Calculated properties

compound & symmetry & case & theory & remark & result \\
\hline
hydroxylated bixbyite Y$_2$O$_3$(111) surface with 3.1 bridging OH/nm² & - & band of the bend of OH bonded to three Y (the lower in wavenumber of 2 such; one mode per cell) at the reacting site before the step O-H* + SiMe3(NMe2) → O-SiMe3* + HNMe2, in-plane cell area of 1.9 nm² & r2SCAN+rVV10 & not checked against measurements & IR intensity per cell with the field normal to the surface 1.7 km/mol \\
ruthenium & P6$_3$/mmc & cleavage through a sheet of Cu on Ru sites in the (0001) plane, 7.9 Cu atoms/nm² (1 per 2 primitive surface cells), charge-neutral supercell, cleaved between atomic layers 2.13 Å apart & r2SCAN+rVV10 on r2SCAN geometries & not checked against measurements; r2SCAN probably overstates the clean faces' magnetism & change in unrelaxed cleavage energy per Cu atom with respect to the pristine crystal -0.92 eV; peak cohesive stress in unrelaxed cleavage, approximated by the stress at r2SCAN's peak-stress opening 35.2 GPa; relative change in cohesive strength vs. the pure crystal (estimated at the r2SCAN peak-stress separation) -16.3 % \\
α-Al2O3 & R-3c & La on Al's site next to a vacancy of O, charge +1, spin 1/2, about C1 symmetry, nucleus: O with 4 Al at 1.87 to 1.98 Å, 3.3 Å from the atom with the most spin & r2SCAN on HSE06 geometries & - & e²qQ/h for ¹⁷O 2.06 MHz; site spin magnetisation (Voronoi-cell integration) 0.058 electrons \\
bare α-quartz SiO$_2$(0001) closed by siloxane bridges & - & etch step (*O)2SiF2 + HF(g) + NH3(g) → (*O)SiF3 + *OH + NH3(g) (HF breaking the Si-O back bond, with NH3 as the proton's relay; once the site has reacted with 2 HF), simulation cell of 1.44 nm² & RPBE//r2SCAN+rVV10 & r2SCAN+rVV10 missed its lab check on barriers; a barrierless path may exist; a better way to the gas may need less; a higher saddle may lie on the way; the saddle covers only a later part of the step & overall E$_a$ (max. rise from any state to a later one, incl. desorption) 0.41 eV \\
pristine rhodium (111) substrate & - & C atom (in C5H4; bonded to H and 2 C, and to Rh of the surface; one of 4 alike) of the adsorbed product of the step C5H5* → C5H4* + H* (earlier: Cp is adsorbed alone), θ = 1.01 nm⁻² & r2SCAN on r2SCAN+rVV10 geometries & the product may have lower forms & ground-state Bader charge of C -0.09 e; final-state Bader charge of C, including the core-hole charge -1.13 e; screening electrons gained by the adsorbate with the core hole (Bader count, which overstates charge transfer) 0.89; initial-state ΔBE(C 1s) range across like atoms (max − min) 0.27 eV \\
amorphous ternary oxide containing gallium and zinc in a mole ratio of 1 to 2 & - & O atom (bonded to 2 Ga and 1 Zn at 1.80 to 1.85 Å), defect-free quenched configuration #7 & r²SCAN & such values missed their lab check; a learned potential made the glass & C_Q(¹⁷O) 5.04 MHz; asymmetry parameter η of the electric field gradient tensor 0.21 \\
Ge(111), with one H on each top Ge atom, after adsorbing 7.2 O per nm² & - & removal of one surface atom as GeO(g), 1.25 nm² cell & rev-vdW-DF2//r2SCAN+rVV10 & not checked against measurements; an upper bound & removal energy at the easiest site found, with any ligands taken from the surface 3.24 eV \\
[Mg(NO$_3$)(OH)(H$_2$O)$_4$] in aqueous solution & - & octahedral, singlet, ligand bound by 1 O; ligand, in any protonation state: nitrate & ωB97M-V/SMD//B3LYP-D4 with no outer waters & - & E$_{HOMO}$ -9.905 eV; energy of the lowest unoccupied molecular orbital (which may be diffuse) 0.579 eV; implicit-solvent free energy of solvation -160.3 kJ mol⁻¹; dipole moment 5.89 D \\
clean monoclinic HfO$_2$($\bar{1}$11) slab & - & C atom (bonded to 2 C and F; one of 2 alike) of intact adsorbed hexafluorobutadiene, θ = 0.76 nm⁻² & PBEsol ΔSCF on r2SCAN+rVV10 geometries & not checked against measurements; at best metastable, as a reacted form is lower & ΔE$_B$(C 1s) relative to C(2 C, F) in gaseous C$_4$F$_6$ -1.84 eV \\
amorphous ternary oxide containing gallium and zinc in a mole ratio of 1 to 5 & - & O vacancy (charge +1; the missing O was bonded to 1 Ga and 3 Zn; nearest metals Ga at 1.7 Å, Zn at 2.0 Å, Zn at 2.6 Å, Zn at 2.8 Å and Ga at 3.2 Å) & HSE06 on r2SCAN geometries & not checked against measurements; a learned potential made the glass; this form is never the stable one in HSE06 & overall ESR hyperfine broadening from In, Ga and H nuclei (standard deviation σ) 83.7 mT; second-moment width √M$_2$ of the full In, Ga and H ESR hyperfine envelope omitting the nucleus with the largest share of M$_2$ 1.4 mT; spin participation ratio (as a fraction of a cell of about 150 atoms) 0.035 \\
a free-standing (111) film of 6 cation layers cut from polar orthorhombic (Pca21) ZrO2 & - & polar axis c, with 1 × (OH⁻ added on the positive face and H⁺ added on the negative face), doped with 2 Al for Zr and 1 O vacancy per 46 Å² cell, dopants in the outermost cation layer at the polarization's negative face & r2SCAN on r2SCAN+rVV10 geometries & not checked against measurements; includes a lasting rearrangement of the host; sensitive to the arrangement of H & E$_{vac}$ offset change vs. undoped film (P+ face minus P− face) -0.91 eV \\
amorphous 2:3:1 indium-gallium-zinc oxide & - & O atom (neighbours Ga at 1.85 Å (which has 4 O), Ga at 1.85 Å (5 O), In at 2.12 Å (3 O); 4.66 Å from the defect) at an O vacancy holding one H (charge 0; as H on metal; the missing O was bonded to 1 In and 2 Ga; nearest metals Ga at 1.8 Å, Ga at 2.0 Å, In at 2.5 Å, In at 2.6 Å and Ga at 3.5 Å) & LAK on r2SCAN geometries & a learned potential made the glass; it may ionize in a larger cell; this form is never the stable one in HSE06 & local s spin magnetization inside the PAW sphere 0.009 electrons; p-orbital spin population in the atom's PAW sphere 0.042 electrons \\
H-covered Si(110) with one adatom bound to each topmost Si & - & etch step (*Si)(*SiH)2SiCl + Cl2(g) → (*SiH)2SiCl2 + *SiCl (Cl2 breaking the Si-Si back bond), simulation cell of 1.25 nm² & HSE06-D3(BJ)//r2SCAN+rVV10 & its k-points omit Γ, so the gap may be too wide & theoretical initial thin-slab band gap including surface states 2.51 eV; HOMO level of the slab before the etch step (E$_{vac}$ = 0) -5.71 eV; slab LUMO energy vs. vacuum before the reaction step -3.20 eV; theoretical gap between the highest occupied and lowest unoccupied levels of the thin slab, surface states included, after the step and loss of any gaseous product 2.52 eV; vacuum-referenced energy of the slab's highest occupied state after reaction and desorption of any volatile product -6.05 eV; vacuum-referenced energy of the slab's lowest unoccupied state after reaction and desorption of any volatile product -3.52 eV \\
diamond (carbon) & - & complex formed by a silicon substitutional and a native carbon interstitial (Si$_\text{C}$–C$_\text{i}$), global-minimum configuration found for each charge state & HSE & - & ε(+1/0) − E$_{VBM}$ at ΔV/V = -1.5% (hydrostatic) 0.928 eV; ε(+1/0) − E$_{VBM}$ at ΔV/V = +1.5% (hydrostatic) 0.915 eV; defect level (+1/0) above E$_v$ with -2% biaxial strain in the (001) plane, in the energetically preferred orientation 0.685 eV; defect level (+1/0) above E$_v$ with +2% biaxial strain in the (001) plane, in the energetically preferred orientation 0.649 eV; (+1/0) charge transition level above the VBM at -1% strain under uniaxial stress along [110], most favorable defect orientation 0.872 eV; (+1/0) charge transition level above the VBM at +1% strain under uniaxial stress along [110], most favorable defect orientation 0.842 eV \\
an O vacancy near the interface of amorphous Al2O3 on monolayer MoS2 & - & 6.3 Å into the amorphous Al2O3 from interface 2, at a site bonded to 3 Al & HISS & one site in one model; shallow levels aren't counted; includes a wider rearrangement of the stack; a lower structure may be missing & stable charge state across the band gap of monolayer MoS$_2$ 2 e \\
β-Si$_3$N$_4$(0001) surface terminated with 6.0 NH$_2$ and 6.0 NH per nm² & - & band of the rock of CH3 bonded to N (mixed with the antisymmetric deformation of CH3 bonded to N; the highest in wavenumber of 3 such; one mode per cell) at the reacting site after the step N-Hf(NH2)(NMe2)2* + NH3 → N-Hf(NH2)2(NMe2)* + HNMe2 (earlier: Hf(NMe2)4 binds at N-H and loses NMe2 as HNMe2, then NH3 replaces the grafted group's NMe2 with NH2, releasing HNMe2), in-plane cell area of 1.5 nm² & GGA-PBEsol & not checked against measurements; another conformer than in r2SCAN+rVV10; the product may have lower forms & IR intensity per cell with the field normal to the surface 5.8 km/mol \\
bixbyite indium oxide & Ia$\bar{3}$ & complex formed by substitutional nitrogen on the oxygen site and hydrogen at an interstitial site (N$_\text{O}$–H$_\text{i}$), overall spin moment 1 μB when the defect charge is +3, 0 μB when it is +2, metastable arrangement when it is +3 & r2SCAN + one-dimensional multiphonon theory with HSE06 coupling & it has rearranged away from the named sites; one charge is never the lowest (negative U); the pair isn't bound at some charges; one vibration describes it poorly; one charge would lose its carrier to a band; from an extrapolated curve; other routes probably dominate; depends on where the coupling is taken; such values missed their lab check badly, and real capture can be far faster & σ$_n$(T = 300 K) for direct multiphonon capture of an electron at a defect of charge +3 4.8e-16 cm² \\
H$_3$PO$_4$-mediated Si–N bond breaking with H$_3$O⁺ participation in the Si(NH$_2$)(OH)$_2$-N(SiH$_3$)$_2$ cluster model of SiN_x in aqueous media & - & 3 extra explicit H2O, [preassociated etchant] = 1 M, associative mechanism & r2SCAN-D4/SMD//B3LYP-D4 & this method missed its lab check & free energy of the product complex with respect to the isolated reactants at 25 °C -33.4 kJ mol⁻¹ \\
amorphous In-Ga-Zn oxide (In:Ga:Zn = 4:1:1) & - & O atom (bonded to 4 In; 2.88 Å from the defect) at an O vacancy holding two H (charge +2; as one H on metal and a hydroxyl; the missing O was bonded to 3 In; nearest metals In at 2.1 Å, In at 2.1 Å, In at 2.2 Å, In at 3.0 Å and In at 3.5 Å) & HSE06 on r2SCAN geometries & such values missed their lab check; a learned potential made the glass; the structure isn't a minimum in HSE06 & C_Q(¹⁷O) 2.12 MHz \\
glassy As$_2$Se$_3$ & - & one triplet O2 molecule, one amorphous cell, at the diffusion path's bottleneck, nearest atom 1.95 Å from its center in the gas-free matrix, minimum penetrant–matrix distance O–As 2.74 Å & r2SCAN on r2SCAN+rVV10 geometries & not checked against measurements; a learned potential made the glass; the search can miss sites where the gas takes an electron or reacts; the top is approximate, as no saddle converged & permeation activation energy E$_P$ (maximum along the most favorable pathway through the glass, measured from the free gas) 0.92 eV; diffusion activation energy E$_D$ (maximum along the most favourable pathway through the glass, measured from the most stable site) 0.87 eV \\
O-substituted 2H-WSe$_2$ (P63/mmc, 6.25% of the Se sublattice, 2.0×10²¹ dopants/cm³) & - & bulk layered structure, periodically repeated neutral impurities, r2SCAN+rVV10 lattice of the pure host, spin-orbit coupling not included & r2SCAN on r2SCAN+rVV10 geometries & not checked against measurements & shift upon doping of the 4th-lowest conduction-band-edge sublevel 0.271 eV; spectral weight of the fourth-lowest split conduction-band-edge level 19 % \\
amorphous 1:2:1 indium-gallium-zinc oxide & - & Ga atom (bonded to 4 O; 3.29 Å from the defect) at interstitial H (charge +1; as a hydroxyl; nearest metals Ga at 2.4 Å, Ga at 2.4 Å, Zn at 2.6 Å, Zn at 2.7 Å and In at 2.8 Å) & LAK on r2SCAN geometries & such values missed their lab check; a learned potential made the glass & ⁷¹Ga quadrupolar coupling constant C_Q -19.6 MHz \\
Si–O bond cleavage in Si(OSiH$_3$)F$_2$-OSiH$_3$ (a cluster model of SiO$_2$) by H$_3$PO$_4$ together with H$_3$O⁺ in aqueous solution & - & 3 extra explicit H2O, [preassociated etchant] = 1 M, associative mechanism & ωB97M-V/SMD//B3LYP-D4 & this method missed its lab check & TS1 electronic energy relative to the free reactants (Si-O bond forms) -23.8 kJ mol⁻¹; electronic energy of adduct IM1 with respect to the separated reactants -31.6 kJ mol⁻¹; E$_{el}$(TS2, H transfer) − E$_{el}$(separated reactants) -11.6 kJ mol⁻¹; ΔE$_{elec}$ of INT2 (adduct) vs. separated reactants -19.5 kJ mol⁻¹; electronic energy of the third intermediate (an adduct) with respect to the isolated reactants -16.9 kJ mol⁻¹ \\
cubic scandium oxide & Ia$\bar{3}$ & substitutional nitrogen on the oxygen site (NO), total magnetic moment 2 μB for q = +3 and 1 μB for q = +2 & r2SCAN + one-dimensional multiphonon theory with HSE06 coupling & one charge is never the lowest (negative U); the repulsion is overstated; such values missed their lab check badly, and real capture can be far faster & hole-capture cross section of the +2 charge state at 300 K, direct multiphonon process 1.5e-21 cm² \\
CuAl2 & I4/mcm & interstitial S, θ phase structure, 96-site supercell & r²SCAN & the lone S has another site of nearly the same energy; leaves out electrons at density maxima between the atoms & Bader charge on S -1.80 e \\
homogeneous gas-phase protolytic reaction between TaCl$_5$ and CH$_3$SH producing Ta(CH$_3$S)Cl$_4$ and HCl & - & - & CCSD(T)//ωB97X-D3(BJ) & the same calculation in ωB97M-V missed its lab check on activation energies; its basis overbinds saddles with such heavy atoms, so the barrier is probably too low & H(TS) − H(separated reactants) at 298 K on the singlet (S = 0) surface 16.2 kJ mol⁻¹ \\
SiH$_2$Cl$_2$* → SiHCl$_2$* + H* on Si-terminated PtSi(011) (b < a < c) with 5.1 F nm⁻² preadsorbed & - & in-plane cell area 1.58 nm² & optB88-vdW//rev-vdW-DF2 & the same calculation in rev-vdW-DF2 missed its lab check on clean surfaces' barriers & activation energy from the adsorbed reactant 0.57 eV; activation barrier for the back reaction starting from separately adsorbed products 0.52 eV \\
product-side complex on the gas-phase ligand-exchange pathway from SiHCl(CH$_3$)$_2$ + Al(CH$_3$)$_3$ to SiH(CH$_3$)$_3$ + Al(CH$_3$)$_2$Cl & - & spin singlet & r2SCAN-D4//ωB97X-D3(BJ) & not checked against measurements & H(298 K) − ΣH(free reactants, 298 K) -108.4 kJ mol⁻¹ \\
amorphous In-Ga oxide (In:Ga = 1:2) & - & In atom (bonded to 6 O; to 5 O without the defect; 3.91 Å from the defect) at an O vacancy (charge +2; the missing O was bonded to 2 In and 1 Ga; nearest metals Ga at 2.2 Å, In at 2.5 Å, Ga at 2.5 Å, In at 2.9 Å and In at 3.5 Å) & HSE06 on r2SCAN geometries & such values missed their lab check, which had only other elements; a learned potential made the glass & ¹¹⁵In quadrupolar coupling constant C_Q -114 MHz \\
bcc Ta Σ3 (111)[1$\bar{1}$0] symmetric tilt grain boundary containing H solute & - & preferred interstitial site, areal solute density 1/0.76 nm⁻² & r²SCAN & this method missed its lab check & energy of the segregated solute minus that of the solute on an interstitial site in bulk Ta -0.06 eV \\
amorphous InGaZnO4 & - & one Ar atom, at one cell's bottleneck, in a ring of 3 Ga, 2 In and 5 O atoms, centred 1.79 Å from the nearest atom of the undisturbed glass, closest contact Ar to O 2.47 Å & r2SCAN+rVV10 & not checked against measurements; a learned potential made the glass; bonds of the glass change; a lower path may be missing & permeation activation energy E$_P$ (maximum along the most favorable pathway through the glass, measured from the free gas) 4.64 eV; diffusion activation energy E$_D$ (maximum along the most favourable pathway through the glass, measured from the most stable site) 4.16 eV; change in the permeation barrier due to zero-point motion 0.04 eV \\
NH decomposition (NH* → H* + N*) over Mo(321) already covered by 14.4 NH per nm² & - & in-plane cell area 1.11 nm² & r2SCAN+rVV10//rev-vdW-DF2 & the same calculation in rev-vdW-DF2 missed its lab check on clean surfaces' barriers; the layer rearranges into a higher form than its reference, and a lower one may exist; the search may have missed a lower arrangement of the layer & activation energy from the adsorbed reactant 0.97 eV; activation barrier for the back reaction starting from separately adsorbed products 1.49 eV; difference in gas-referenced transition-state energy between the covered and clean surfaces (covered − clean) 0.92 eV \\